We ran ωB97M-V//ωB97X-D3(BJ) on the gas-phase dissociative electron attachment e⁻ + YH(NHMe)2 → Y(NHMe)2⁻ + H (remark: not checked against measurements) and found that its thermochemical threshold energy at 0 K is 2.38 eV. We ran r2SCAN-D4//ωB97X-D3(BJ) on the gas-phase dissociative ionization e⁻ + SnH3(NHtBu) → SnH3 + NHtBu⁺ (rearranged) + 2 e⁻ (remark: not checked against measurements) and found that its thermochemical threshold energy at 0 K is 7.65 eV. We ran CCSD(T)//ωB97X-D3(BJ) on dissociative ionization of gaseous TaF3(OH) into TaF2(OH) + F⁺ + 2 e⁻ by electron impact (remark: not checked against measurements) and found that its thermochemical threshold energy at 0 K is 22.97 eV. We ran r2SCAN-D4//ωB97X-D3(BJ) on the gas-phase dissociative electron attachment e⁻ + SOBr → SO⁻ + Br (remark: not checked against measurements) and found that its thermochemical threshold energy at 0 K is 0.98 eV. We ran CCSD(T)//ωB97X-D3(BJ) on the gas-phase dissociative ionization e⁻ + NbMe3 → NbMe2⁺ + CH3 + 2 e⁻ (remark: not checked against measurements) and found that its thermochemical threshold energy at 0 K is 9.50 eV. When the gas-phase DEA reaction CHBr2 + e⁻ → CBr2⁻ + H is calculated with CCSD(T)//ωB97X-D3(BJ) (remark: not checked against measurements), the thermochemical threshold energy at 0 K is 1.75 eV. When the gas-phase DEA reaction SbF4 + e⁻ → SbF3⁻ + F is calculated with PBE0-D3(BJ)//ωB97X-D3(BJ) (remark: not checked against measurements), the thermochemical threshold energy at 0 K is 0.61 eV. When the gas-phase dissociative ionization e⁻ + SiCpMe → SiCp + CH3⁺ + 2 e⁻ is calculated with PBE0-D3(BJ)//ωB97X-D3(BJ) (remark: not checked against measurements), the thermochemical threshold energy at 0 K is 12.83 eV. When the gas-phase DEA channel TiF(OH)2 + e⁻ → TiF(OH)⁻ + OH is calculated with r2SCAN-D4//ωB97X-D3(BJ) (remark: not checked against measurements), the thermochemical threshold energy at 0 K is 4.63 eV. When the gas-phase ion-pair formation e⁻ + pyrrolidine → NC4H8⁺ (rearranged) + H⁻ + e⁻ is calculated with CCSD(T)//ωB97X-D3(BJ) (remark: not checked against measurements), the thermochemical threshold energy at 0 K is 8.36 eV. When the gas-phase dissociative ionization e⁻ + GaHEt2 → GaEt2 + H⁺ + 2 e⁻ is calculated with PBE0-D3(BJ)//ωB97X-D3(BJ) (remark: not checked against measurements), the thermochemical threshold energy at 0 K is 16.89 eV. When the gas-phase dissociative ionization e⁻ + ZnMe(OSiH3) → Zn(OSiH3)⁺ + CH3 + 2 e⁻ is calculated with ωB97M-V//ωB97X-D3(BJ) (remark: not checked against measurements), the thermochemical threshold energy at 0 K is 12.05 eV. When electron ionization of gaseous MnI(CO) with neutral loss of MnI to leave CO⁺ and 2 free electrons is calculated with CCSD(T)//ωB97X-D3(BJ) (remark: not checked against measurements; spin-contaminated), the thermochemical threshold energy at 0 K is 14.40 eV. We ran r2SCAN-D4//ωB97X-D3(BJ) on the gas-phase dissociative electron attachment e⁻ + InMe2(NHMe) → InMe(NHMe)⁻ + CH3 (remark: not checked against measurements) and found that its thermochemical threshold energy at 0 K is 0.97 eV. When the gas-phase dissociative ionization e⁻ + ScCl2(OEt) → ScCl(OEt) + Cl⁺ + 2 e⁻ is calculated with CCSD(T)//ωB97X-D3(BJ) (remark: not checked against measurements), the thermochemical threshold energy at 0 K is 18.22 eV. We ran r2SCAN-D4//ωB97X-D3(BJ) on the gas-phase dissociative ionization e⁻ + AlCpCl → AlCl + Cp⁺ + 2 e⁻ (remark: not checked against measurements) and found that its thermochemical threshold energy at 0 K is 10.02 eV. When the gas-phase ion-pair formation e⁻ + Mo(O)EtCl → Mo(O)Et⁺ (rearranged) + Cl⁻ + e⁻ is calculated with CCSD(T)//ωB97X-D3(BJ) (remark: not checked against measurements; some of this molecule's thresholds have a large triples correction; a ground state's spin is unsure), the thermochemical threshold energy at 0 K is 8.34 eV. When dissociative electron attachment to gas-phase PbF producing Pb⁻ and F is calculated with r2SCAN-D4//ωB97X-D3(BJ) (remark: not checked against measurements), the thermochemical threshold energy at 0 K is 3.52 eV. We ran CCSD(T)//ωB97X-D3(BJ) on the gas-phase dissociative ionization e⁻ + ScCl3(C2H4) → ScCl3⁺ + C2H4 + 2 e⁻ (remark: not checked against measurements) and found that its thermochemical threshold energy at 0 K is 11.95 eV. We ran B2GP-PLYP-D3(BJ)//ωB97X-D3(BJ) on the gas-phase dissociative electron attachment e⁻ + ZnH(NEt2) → Zn(NEt2) + H⁻ (remark: not checked against measurements) and found that its thermochemical threshold energy at 0 K is 2.92 eV. We ran ωB97M-V//ωB97X-D3(BJ) on the gas-phase dissociative electron attachment e⁻ + Ge(OEt)4 → Ge(OEt)3⁻ + OEt (remark: not checked against measurements; a structure keeps a stray imaginary mode) and found that its thermochemical threshold energy at 0 K is 1.18 eV. We ran r2SCAN-D4//ωB97X-D3(BJ) on the gas-phase dissociative electron attachment e⁻ + Ti(OEt)3 → Ti(OEt)2⁻ + OEt (remark: not checked against measurements; a structure keeps a stray imaginary mode) and found that its thermochemical threshold energy at 0 K is 4.19 eV. When the gas-phase dissociative electron attachment e⁻ + SiH2(SMe) → SiH(SMe) + H⁻ is calculated with B2GP-PLYP-D3(BJ)//ωB97X-D3(BJ) (remark: not checked against measurements), the thermochemical threshold energy at 0 K is 1.71 eV. We ran PBE0-D3(BJ)//ωB97X-D3(BJ) on the gas-phase ion-pair formation e⁻ + InEtCl2 → InCl2⁻ + C2H5⁺ + e⁻ (remark: not checked against measurements) and found that its thermochemical threshold energy at 0 K is 7.32 eV.